First-principles data

| Compound | Symmetry | System | Functional | Remark | Result |
|---|---|---|---|---|---|
| amorphous In-Zn-O with In:Zn = 1:5 | - | In atom (bonded to 5 O; 3.55 Å from the defect) at interstitial H (charge -1; as H on metal; nearest metals Zn at 1.6 Å, Zn at 1.7 Å, Zn at 2.7 Å, Zn at 2.7 Å and Zn at 2.8 Å) | LAK on r²SCAN geometries | such values missed their lab check, which had only other elements; a learned potential made the glass; usually not the lowest form at this charge | quadrupole coupling C_Q of ¹¹⁵In 197 MHz |
| bare W(110) surface | - | reaction SiH2(NEt2)2 → SiH(NEt2)2* + H* (SiH2(NEt2)2 = bis(diethylamino)silane) at a full inhibitor layer of (dimethylamino)trimethylsilane (bound by SiMe3(NMe2) → SiC5H14N* + ½ H2; 2.0 per nm²), less one molecule per cell,, 1.48 nm² cell, gas at 10 Pa | transition-state theory on optB88-vdW//r²SCAN+rVV10 | not checked against measurements; with estimated vibrations | Arrhenius activation energy of the reaction from the adsorbed state (250 °C) 0.04 eV; log10 of the rate constant of the reaction from the adsorbed state in s⁻¹ (250 °C) 12.6; log10 of the reverse rate constant in s⁻¹ (250 °C) 11.1; log10 of the reaction probability per collision (250 °C) 0.0 |
| pristine Cu(111) | - | ordered monolayer of the thiol C8H18S (R-SH → RS* + ½ H2, R = octyl), 4.55 molecules per nm², 1 per cell | BEEF-vdW on rev-vdW-DF2 geometries | not checked against measurements; without the metal adatoms that real thiolates bind | reaction energy per molecule (from the uncoated surface and the gas, negative if favourable) -1.22 eV |
| fluorinated α-Al2O3(1-102), with 8.2 terminal F and 8.2 bridging F per nm² | - | band of the Al-F stretch of F bonded to Al (mixed with the motion of the slab's own bonds; the higher in wavenumber of 2 such; one mode per cell), 1.2 nm² cell | r²SCAN+rVV10 | - | mean length of the stretching bonds 1.625 Å; Cartesian force constant between the bond's two atoms (along the bond) 31.3 eV/Å² |
| gas-phase reaction cyclo[C(CH3)(SiCl3)CHCHCHCH] → MeCp + SiCl3 | - | - | rev-vdW-DF2//PBE0-D3(BJ) | not checked against measurements | reaction enthalpy at 298 K 267.2 kJ/mol |
| the gas-phase dissociation BH → B + H | - | - | r²SCAN-D4//ωB97X-D3(BJ) | not checked against measurements | bond dissociation energy at 0 K 3.29 eV |
| HBr adsorbed on N-terminated ε-TaN(10-11) | - | - | detailed balance with unit sticking on RPBE//rev-vdW-DF2 | the same calculation in rev-vdW-DF2 missed its lab check on binding energies | log10 of the desorption rate constant in s⁻¹ (200 °C) 11.9; log10 of the desorption rate constant in s⁻¹ (300 °C) 12.4; log10 of the desorption rate constant in s⁻¹ (400 °C) 12.7 |
| reaction Mo(CH2CHCH2)Cp(CO)2(g) + 8 NH3(g) → Mo(s) + 8 HCN(g) + 2 CO(g) + 13 H2(g) | - | - | ωB97M(2) with measured sublimation enthalpies | the same calculation in ωB97M-V missed its lab check | reaction enthalpy at 298 K 14.61 eV |
| S substituting for Ru at the Σ5 (210)[001] symmetric tilt grain boundary in CsCl-type RuAl | - | 0.84 solute atoms per nm² | RPBE | not checked against measurements | segregation energy from the same sort of site in bulk RuAl (negative if bound) (most stable site) -1.90 eV |
| gaseous Sn(allyl)Me3 | - | - | PBE0-D3(BJ) | - | shortest Sn-C distance (centre to ligand) 2.147 Å; longest Sn-C distance (centre to ligand) 3.886 Å; intrinsic atomic orbital charge on the central Sn 1.19 e; Bader charge on the central Sn 1.60 e |
| ZrB2 | P6/mmm, #191 | H_i migration | r²SCAN+rVV10 on rescaled r²SCAN geometries | not checked against measurements | migration barrier for diffusion within the (001) plane (without zero-point energy) 0.50 eV; migration barrier for diffusion within the (001) plane (with zero-point energy from r2SCAN) 0.46 eV |
| SiMe3(OMe) adsorbed on bare Si(100), with buckled dimers (p(2×2)) | - | coverage 0.85 per nm², reacted: split into SiC3H9O (on Si) and CH3 (on Si), 1 C-O bond opened | rev-vdW-DF2//r²SCAN+rVV10 | the same calculation in r2SCAN+rVV10 missed its lab check; other products may be lower | reactive adsorption energy from the gas (negative if exothermic) -3.94 eV |
| 4-atom Cu cluster on bare Si0.5Ge0.5(100), with buckled dimers (p(2×2)) | - | lowest heaped or upright form | r²SCAN+rVV10 | an atom lies within the surface | shortest Cu-Cu distance within the cluster 2.38 Å; shortest distance to a surface Si atom 2.28 Å; net Bader charge on the cluster 0.05 e; net Hirshfeld spin moment on the cluster 0.0 μB; adhesion energy against the free cluster frozen in this shape (positive if bound) 8.45 eV |
| Rh | Fm-3m, #225 | suspended (100)-oriented film, 0.76 nm in thickness,, 4 atomic layers, with 6.9 F atoms/nm² adsorbed in an ordered layer on the top face | RPBE on rescaled r²SCAN geometries | this method missed its lab check on elements' work functions | work function (mean of the top and bottom faces) 5.60 eV |
| surface reaction CH3C(CH2)C(CH2)(CH3)O(ads) + O(ads) → CH3C(CH2)(O)C(CH2)CH2(ads) + OH(ads) on Ru(10-11) | - | - | rev-vdW-DF2 | this method missed its lab check | activation barrier from the separately adsorbed reactants 1.44 eV |
| transfer of one chlorine atom from adsorbed Al(acac)Cl2 to the Al/Sc-terminated Al3Sc(111) surface to form adsorbed Al(acac)Cl | - | acac: acetylacetonate | rev-vdW-DF2 | - | Al-Cl distance in the transition state (breaking bond) 3.07 Å; magnitude of the transition state's imaginary frequency (rigid slab) 53 cm-1; net Bader charge on the adsorbate in the transition state -2.96 e; zero-point correction to the forward barrier -0.02 eV |
| Al-doped SiGe (F-43m, 8.7×10²⁰ cm⁻³, 3.7% of Si sites substituted) | - | ordered alloy, periodic array of neutral dopants, at the undoped r2SCAN lattice, no spin-orbit coupling | HSE06 on r²SCAN geometries | this method missed its lab check | optical effective mass (undoped host with as many holes in rigid bands) 0.329 m_e; unscreened plasma energy (undoped host with as many holes in rigid bands) 1.91 eV |
| aqueous-phase [ZnF(OH)(H2O)3] | - | trigonal bipyramidal, singlet | B3LYP-D4/C-PCM with no outer waters | - | bond length from Zn to F 1.912 Å; bond length from Zn to hydroxide 1.918 Å; shortest bond length from Zn to water 2.130 Å; longest bond length from Zn to water 2.241 Å |
| amorphous InGaZnO4 | - | O atom (bonded to 1 In and 3 Zn; 3.05 Å from the defect) at interstitial H (charge -1; as H on metal; nearest metals Zn at 1.7 Å, Zn at 1.7 Å, Ga at 2.2 Å, In at 2.8 Å and In at 3.0 Å) | LAK on r²SCAN geometries | such values missed their lab check; a learned potential made the glass; usually not the lowest form at this charge | quadrupole coupling C_Q of ¹⁷O -1.92 MHz |
| ScRuSi | Pnma | - | RPBE | not checked against measurements | Fermi surface area summed over both spins 22.2 Å⁻²; mean Fermi velocity 2.72 ×10⁵ m/s; density of states at the Fermi level 0.936 states/(eV atom) |
| CN-covered Si-terminated HfSi(210) surface (cell axes b < c < a) | - | 1.07 nm² cell | RPBE//rev-vdW-DF2 | not checked against measurements; the surface itself rearranges; at best metastable in rev-vdW-DF2; may be far too high, as forms that rebuild the surface were set aside | mean formation energy per adsorbate (11.2 per nm², against CH4(g), NH3(g) and H2(g)) 3.40 eV |
| Pd15P2 | R-3, #148 | r2SCAN structure | PBEsol + Boltzmann transport with a constant mean free path | not checked against measurements | transverse orbital magnetoresistance Δρ/ρ (averaged over three axes, with field times mean free path at 100 T nm) 4.1 %; transverse orbital magnetoresistance Δρ/ρ (averaged over three axes, with field times mean free path at 1000 T nm) 83 %; longitudinal orbital magnetoresistance Δρ/ρ (averaged over three axes, with field times mean free path at 100 T nm) 2.3 %; longitudinal orbital magnetoresistance Δρ/ρ (averaged over three axes, with field times mean free path at 1000 T nm) 36 % |
| gaseous AlF3(NCMe) | - | name: (acetonitrile)trifluoroaluminium | PBE0-D3(BJ)//ωB97X-D3(BJ) | not checked against measurements | vertical ionization energy 12.44 eV; adiabatic ionization energy 11.78 eV; adiabatic electron affinity 1.05 eV; anion vertical detachment energy 2.73 eV |
| zinc-blende AlSb | - | B_Sb defect | hybrid DFT (HSE06) | a further charge may be stable | highest stable charge 0.00 e; lowest stable charge -2 e |
| As2Se3 | C2/m, #12 | Ta_i defect | DD-RSH-CAM | - | distance from the Ta atom to its nearest neighbour, Se (charge -1) 2.37 Å |
| low-density a-SiO2 with one extra Al atom | - | Fermi level at mid-gap | HSE06 on r²SCAN geometries | not checked against measurements; the glass is a bond-switching model; a higher charge may be more stable | most stable charge state 1 e |
| cubic Y2O3 | Ia-3 | vacancy of O next to a vacancy of Y, charge -1, on the Y site with 6 O at 2.25 to 2.33 Å | DFT (r2SCAN) | such values missed their lab check | initial-state O 1s binding-energy shift from the perfect crystal (one atom 3.7 Å from the defect's centre, the 2nd highest in value of 3 sorts there) 0.07 eV; initial-state O 1s binding-energy shift from the perfect crystal (one atom 3.7 Å from the defect's centre, the highest in value of 3 sorts there) 0.21 eV |
| the reaction AlH(N(CH3)3)* → AlH* + N(CH3)3* on Al-terminated Al3Ta(110) | - | - | RPBE//rev-vdW-DF2 | - | activation barrier from the adsorbed reactant 0.57 eV |
| the reaction CH3CHCH* → CH3CCH* + H* on Sc/Si-terminated ScSi(010) (axes c < a < b) | - | - | r²SCAN+rVV10//rev-vdW-DF2 | not checked against measurements; the program warned about an electronic state | reaction energy (each species adsorbed separately) 0.29 eV |
| oxygen vacancy in amorphous indium–gallium–zinc oxide (In:Ga:Zn atomic ratio 3:1:1) | - | 168-atom sample no. 4 | HISS | a learned potential made the glass; not checked against measurements | transition level below conduction band (+2/0, between each charge's most stable site) 0.04 eV |
| amorphous In-Ga-O with In:Ga = 1:5 | - | H atom (neighbours Ga at 1.84 Å (which has 5 O); nearest O at 2.57 and 2.64 Å; H at 0.884 Å) at an O vacancy holding two H (charge +1; as H2; the missing O was bonded to 3 Ga; nearest metals Ga at 2.2 Å, Ga at 2.2 Å, Ga at 2.5 Å, In at 3.5 Å and Ga at 3.7 Å) | LAK on r²SCAN geometries | a learned potential made the glass; it may ionize in a larger cell; this form is never the stable one in HSE06 | net s spin on the atom (in its PAW sphere) 0.045 electrons |
| rhombohedral Sb2Te3 | R-3m | interstitial Zn | DD-RSH-CAM | a further charge may be stable; a lower state may be missing; this method missed its lab check | highest stable charge 2 e; lowest stable charge 0.00 e |